Calculated properties

gaseous AlFI, name: fluoroiodoaluminium by G0W0@ωB97X-D3(BJ)//ωB97X-D3(BJ) (remark: not checked against measurements) => binding energy of the occupied level numbered 1 from the HOMO, degenerate sets counted once 8.9 eV, binding energy of the occupied level numbered 2 from the HOMO, degenerate sets counted once 10.4 eV, binding energy of the occupied level numbered 3 from the HOMO, degenerate sets counted once 12.2 eV, binding energy of the occupied level numbered 4 from the HOMO, degenerate sets counted once 12.9 eV, binding energy of the occupied level numbered 5 from the HOMO, degenerate sets counted once 15.2 eV, binding energy of the occupied level numbered 6 from the HOMO, degenerate sets counted once 16.7 eV
gaseous WFCl2, name: dichlorofluorotungsten by G0W0@ωB97X-D3(BJ)//ωB97X-D3(BJ) (remark: not checked against measurements) => binding energy of the occupied level numbered 1 from the HOMO, degenerate sets counted once 8.7 eV, binding energy of the occupied level numbered 2 from the HOMO, degenerate sets counted once 8.7 eV, binding energy of the occupied level numbered 3 from the HOMO, degenerate sets counted once 9.7 eV, binding energy of the occupied level numbered 4 from the HOMO, degenerate sets counted once 12.5 eV, binding energy of the occupied level numbered 5 from the HOMO, degenerate sets counted once 12.9 eV, binding energy of the occupied level numbered 6 from the HOMO, degenerate sets counted once 13.3 eV
gaseous SiFClBr, name: bromochlorofluorosilyl radical by G0W0@ωB97X-D3(BJ)//ωB97X-D3(BJ) (remark: not checked against measurements) => binding energy of the occupied level numbered 1 from the HOMO, degenerate sets counted once 9.6 eV, binding energy of the occupied level numbered 2 from the HOMO, degenerate sets counted once 11.6 eV, binding energy of the occupied level numbered 3 from the HOMO, degenerate sets counted once 11.9 eV, binding energy of the occupied level numbered 4 from the HOMO, degenerate sets counted once 12.9 eV, binding energy of the occupied level numbered 5 from the HOMO, degenerate sets counted once 13.3 eV, binding energy of the occupied level numbered 6 from the HOMO, degenerate sets counted once 13.7 eV
gaseous Hf(OMe)3(SMe), name: (methanethiolato)trimethoxohafnium by G0W0@ωB97X-D3(BJ)//ωB97X-D3(BJ) (remark: not checked against measurements) => binding energy of the occupied level numbered 1 from the HOMO, degenerate sets counted once 8.6 eV, binding energy of the occupied level numbered 2 from the HOMO, degenerate sets counted once 9.6 eV, binding energy of the occupied level numbered 3 from the HOMO, degenerate sets counted once 10.3 eV, binding energy of the occupied level numbered 4 from the HOMO, degenerate sets counted once 10.6 eV, binding energy of the occupied level numbered 5 from the HOMO, degenerate sets counted once 10.9 eV, binding energy of the occupied level numbered 6 from the HOMO, degenerate sets counted once 11.3 eV
gaseous AlBr2I, name: dibromoiodoaluminium by G0W0@ωB97X-D3(BJ)//ωB97X-D3(BJ) => binding energy of the occupied level numbered 1 from the HOMO, degenerate sets counted once 10.3 eV
gaseous Rh(thd)(CO)2, name: dicarbonyl(2,2,6,6-tetramethyl-3,5-heptanedionato)rhodium by G0W0@ωB97X-D3(BJ)//ωB97X-D3(BJ) (remark: not checked against measurements) => binding energy of the occupied level numbered 1 from the HOMO, degenerate sets counted once 8.2 eV, binding energy of the occupied level numbered 2 from the HOMO, degenerate sets counted once 8.4 eV, binding energy of the occupied level numbered 3 from the HOMO, degenerate sets counted once 9.1 eV, binding energy of the occupied level numbered 4 from the HOMO, degenerate sets counted once 9.5 eV, binding energy of the occupied level numbered 5 from the HOMO, degenerate sets counted once 9.8 eV, binding energy of the occupied level numbered 6 from the HOMO, degenerate sets counted once 9.8 eV
gaseous LaOF, name: fluorooxolanthanum by G0W0@ωB97X-D3(BJ)//ωB97X-D3(BJ) (remark: not checked against measurements) => binding energy of the occupied level numbered 1 from the HOMO, degenerate sets counted once 8.7 eV, binding energy of the occupied level numbered 2 from the HOMO, degenerate sets counted once 9.2 eV, binding energy of the occupied level numbered 3 from the HOMO, degenerate sets counted once 9.4 eV, binding energy of the occupied level numbered 4 from the HOMO, degenerate sets counted once 12.5 eV, binding energy of the occupied level numbered 5 from the HOMO, degenerate sets counted once 21.4 eV, binding energy of the occupied level numbered 6 from the HOMO, degenerate sets counted once 25.0 eV
gaseous Ni(MeCp)H, name: hydrido(methylcyclopentadienyl)nickel by G0W0@ωB97X-D3(BJ)//ωB97X-D3(BJ) (remark: not checked against measurements) => binding energy of the occupied level numbered 1 from the HOMO, degenerate sets counted once 8.2 eV, binding energy of the occupied level numbered 2 from the HOMO, degenerate sets counted once 8.6 eV, binding energy of the occupied level numbered 3 from the HOMO, degenerate sets counted once 9.0 eV, binding energy of the occupied level numbered 4 from the HOMO, degenerate sets counted once 9.3 eV, binding energy of the occupied level numbered 5 from the HOMO, degenerate sets counted once 9.7 eV, binding energy of the occupied level numbered 6 from the HOMO, degenerate sets counted once 9.8 eV
gaseous GeMe(NH2)2, name: diamido(methyl)germanium by G0W0@ωB97X-D3(BJ)//ωB97X-D3(BJ) (remark: not checked against measurements) => binding energy of the occupied level numbered 1 from the HOMO, degenerate sets counted once 7.2 eV, binding energy of the occupied level numbered 2 from the HOMO, degenerate sets counted once 9.5 eV, binding energy of the occupied level numbered 3 from the HOMO, degenerate sets counted once 10.0 eV, binding energy of the occupied level numbered 4 from the HOMO, degenerate sets counted once 10.3 eV, binding energy of the occupied level numbered 5 from the HOMO, degenerate sets counted once 11.0 eV, binding energy of the occupied level numbered 6 from the HOMO, degenerate sets counted once 11.3 eV
gaseous RuCl2(NH2), name: amidodichlororuthenium by G0W0@ωB97X-D3(BJ)//ωB97X-D3(BJ) (remark: not checked against measurements) => binding energy of the occupied level numbered 1 from the HOMO, degenerate sets counted once 8.8 eV, binding energy of the occupied level numbered 2 from the HOMO, degenerate sets counted once 9.1 eV, binding energy of the occupied level numbered 3 from the HOMO, degenerate sets counted once 9.5 eV, binding energy of the occupied level numbered 4 from the HOMO, degenerate sets counted once 9.8 eV, binding energy of the occupied level numbered 5 from the HOMO, degenerate sets counted once 11.0 eV, binding energy of the occupied level numbered 6 from the HOMO, degenerate sets counted once 11.8 eV
gaseous TiCl(OEt), name: chloro(ethoxo)titanium by G0W0@ωB97X-D3(BJ)//ωB97X-D3(BJ) (remark: not checked against measurements) => binding energy of the occupied level numbered 1 from the HOMO, degenerate sets counted once 7.4 eV, binding energy of the occupied level numbered 2 from the HOMO, degenerate sets counted once 8.7 eV, binding energy of the occupied level numbered 3 from the HOMO, degenerate sets counted once 10.9 eV, binding energy of the occupied level numbered 4 from the HOMO, degenerate sets counted once 10.9 eV, binding energy of the occupied level numbered 5 from the HOMO, degenerate sets counted once 11.3 eV, binding energy of the occupied level numbered 6 from the HOMO, degenerate sets counted once 11.3 eV
gaseous SbS2, name: antimony disulfide by G0W0@ωB97X-D3(BJ)//ωB97X-D3(BJ) (remark: not checked against measurements) => binding energy of the occupied level numbered 1 from the HOMO, degenerate sets counted once 9.3 eV, binding energy of the occupied level numbered 2 from the HOMO, degenerate sets counted once 9.7 eV, binding energy of the occupied level numbered 3 from the HOMO, degenerate sets counted once 9.9 eV, binding energy of the occupied level numbered 4 from the HOMO, degenerate sets counted once 11.1 eV, binding energy of the occupied level numbered 5 from the HOMO, degenerate sets counted once 11.5 eV, binding energy of the occupied level numbered 6 from the HOMO, degenerate sets counted once 11.9 eV
gaseous Hf(NMe2)(OMe), name: (dimethylamido)(methoxo)hafnium by G0W0@ωB97X-D3(BJ)//ωB97X-D3(BJ) (remark: not checked against measurements) => binding energy of the occupied level numbered 1 from the HOMO, degenerate sets counted once 6.2 eV, binding energy of the occupied level numbered 2 from the HOMO, degenerate sets counted once 8.7 eV, binding energy of the occupied level numbered 3 from the HOMO, degenerate sets counted once 10.9 eV, binding energy of the occupied level numbered 4 from the HOMO, degenerate sets counted once 11.6 eV, binding energy of the occupied level numbered 5 from the HOMO, degenerate sets counted once 13.3 eV, binding energy of the occupied level numbered 6 from the HOMO, degenerate sets counted once 14.0 eV
gaseous GaMe(OH), name: hydroxo(methyl)gallium by G0W0@ωB97X-D3(BJ)//ωB97X-D3(BJ) (remark: not checked against measurements) => binding energy of the occupied level numbered 1 from the HOMO, degenerate sets counted once 7.8 eV, binding energy of the occupied level numbered 2 from the HOMO, degenerate sets counted once 10.9 eV, binding energy of the occupied level numbered 3 from the HOMO, degenerate sets counted once 11.4 eV, binding energy of the occupied level numbered 4 from the HOMO, degenerate sets counted once 11.6 eV, binding energy of the occupied level numbered 5 from the HOMO, degenerate sets counted once 12.6 eV, binding energy of the occupied level numbered 6 from the HOMO, degenerate sets counted once 13.3 eV
gaseous Zn(OEt)2, name: diethoxozinc by G0W0@ωB97X-D3(BJ)//ωB97X-D3(BJ) => binding energy of the occupied level numbered 1 from the HOMO, degenerate sets counted once 9.9 eV
gaseous Zr(MeCp)Me(OMe), name: methoxo(methyl)(methylcyclopentadienyl)zirconium by G0W0@ωB97X-D3(BJ)//ωB97X-D3(BJ) (remark: not checked against measurements) => binding energy of the occupied level numbered 1 from the HOMO, degenerate sets counted once 5.9 eV, binding energy of the occupied level numbered 2 from the HOMO, degenerate sets counted once 8.6 eV, binding energy of the occupied level numbered 3 from the HOMO, degenerate sets counted once 9.0 eV, binding energy of the occupied level numbered 4 from the HOMO, degenerate sets counted once 9.1 eV, binding energy of the occupied level numbered 5 from the HOMO, degenerate sets counted once 10.6 eV, binding energy of the occupied level numbered 6 from the HOMO, degenerate sets counted once 12.6 eV
gaseous NiH(acac), name: (acetylacetonato)hydridonickel by G0W0@ωB97X-D3(BJ)//ωB97X-D3(BJ) (remark: not checked against measurements) => binding energy of the occupied level numbered 1 from the HOMO, degenerate sets counted once 9.0 eV, binding energy of the occupied level numbered 2 from the HOMO, degenerate sets counted once 9.1 eV, binding energy of the occupied level numbered 3 from the HOMO, degenerate sets counted once 9.7 eV, binding energy of the occupied level numbered 4 from the HOMO, degenerate sets counted once 9.7 eV, binding energy of the occupied level numbered 5 from the HOMO, degenerate sets counted once 10.1 eV, binding energy of the occupied level numbered 6 from the HOMO, degenerate sets counted once 10.2 eV
gaseous InMe(nBu), name: butyl(methyl)indium by G0W0@ωB97X-D3(BJ)//ωB97X-D3(BJ) (remark: not checked against measurements) => binding energy of the occupied level numbered 1 from the HOMO, degenerate sets counted once 6.7 eV, binding energy of the occupied level numbered 2 from the HOMO, degenerate sets counted once 8.5 eV, binding energy of the occupied level numbered 3 from the HOMO, degenerate sets counted once 9.1 eV, binding energy of the occupied level numbered 4 from the HOMO, degenerate sets counted once 11.4 eV, binding energy of the occupied level numbered 5 from the HOMO, degenerate sets counted once 11.8 eV, binding energy of the occupied level numbered 6 from the HOMO, degenerate sets counted once 12.7 eV
gaseous AlMe3(NHMe2), name: (dimethylamine)trimethylaluminium by G0W0@ωB97X-D3(BJ)//ωB97X-D3(BJ) => binding energy of the occupied level numbered 1 from the HOMO, degenerate sets counted once 9.2 eV
gaseous OsS3, name: osmium trisulfide by G0W0@ωB97X-D3(BJ)//ωB97X-D3(BJ) (remark: not checked against measurements) => binding energy of the occupied level numbered 1 from the HOMO, degenerate sets counted once 9.6 eV, binding energy of the occupied level numbered 2 from the HOMO, degenerate sets counted once 9.7 eV, binding energy of the occupied level numbered 3 from the HOMO, degenerate sets counted once 10.5 eV, binding energy of the occupied level numbered 4 from the HOMO, degenerate sets counted once 10.8 eV, binding energy of the occupied level numbered 5 from the HOMO, degenerate sets counted once 12.2 eV, binding energy of the occupied level numbered 6 from the HOMO, degenerate sets counted once 13.3 eV
gaseous Al(NMe3), name: (trimethylamine)aluminium by G0W0@ωB97X-D3(BJ)//ωB97X-D3(BJ) (remark: not checked against measurements) => binding energy of the occupied level numbered 1 from the HOMO, degenerate sets counted once 4.8 eV, binding energy of the occupied level numbered 2 from the HOMO, degenerate sets counted once 7.8 eV, binding energy of the occupied level numbered 3 from the HOMO, degenerate sets counted once 8.6 eV, binding energy of the occupied level numbered 4 from the HOMO, degenerate sets counted once 11.4 eV, binding energy of the occupied level numbered 5 from the HOMO, degenerate sets counted once 11.6 eV, binding energy of the occupied level numbered 6 from the HOMO, degenerate sets counted once 13.8 eV
gaseous ZrCl4, name: zirconium tetrachloride by G0W0@ωB97X-D3(BJ)//ωB97X-D3(BJ) (remark: not checked against measurements) => binding energy of the occupied level numbered 1 from the HOMO, degenerate sets counted once 12.1 eV, binding energy of the occupied level numbered 2 from the HOMO, degenerate sets counted once 12.8 eV, binding energy of the occupied level numbered 3 from the HOMO, degenerate sets counted once 13.3 eV, binding energy of the occupied level numbered 4 from the HOMO, degenerate sets counted once 13.6 eV, binding energy of the occupied level numbered 5 from the HOMO, degenerate sets counted once 13.8 eV, binding energy of the occupied level numbered 6 from the HOMO, degenerate sets counted once 24.8 eV
gaseous HfCpF2, name: (cyclopentadienyl)difluorohafnium by G0W0@ωB97X-D3(BJ)//ωB97X-D3(BJ) (remark: not checked against measurements) => binding energy of the occupied level numbered 1 from the HOMO, degenerate sets counted once 6.7 eV, binding energy of the occupied level numbered 2 from the HOMO, degenerate sets counted once 9.7 eV, binding energy of the occupied level numbered 3 from the HOMO, degenerate sets counted once 9.9 eV, binding energy of the occupied level numbered 4 from the HOMO, degenerate sets counted once 13.8 eV, binding energy of the occupied level numbered 5 from the HOMO, degenerate sets counted once 13.8 eV, binding energy of the occupied level numbered 6 from the HOMO, degenerate sets counted once 14.0 eV
gaseous Zr(NMe2)3(SMe), name: tris(dimethylamido)(methanethiolato)zirconium by G0W0@ωB97X-D3(BJ)//ωB97X-D3(BJ) (remark: not checked against measurements) => binding energy of the occupied level numbered 1 from the HOMO, degenerate sets counted once 8.0 eV, binding energy of the occupied level numbered 2 from the HOMO, degenerate sets counted once 8.2 eV, binding energy of the occupied level numbered 3 from the HOMO, degenerate sets counted once 8.5 eV, binding energy of the occupied level numbered 4 from the HOMO, degenerate sets counted once 8.7 eV, binding energy of the occupied level numbered 5 from the HOMO, degenerate sets counted once 9.1 eV, binding energy of the occupied level numbered 6 from the HOMO, degenerate sets counted once 10.9 eV